Simulation summary

With r²SCAN+U, we obtain for triclinic CrF6Hg in P-1, No. 2 a closest Cr–F contact distance of 1.80 angstrom and a closest Hg–F contact distance of 2.18 angstrom.